Simulation summary

Crystal	Symmetry	Theory	Calculated bandgap [eV]
tetragonal Cs2CdH4	I4/mmm, tetragonal	DD-RSH-CAM with spin-orbit coupling	3.63
orthorhombic Cs2SbO2(PO4)	Cmcm, orthorhombic	DFT (r2SCAN)	3.29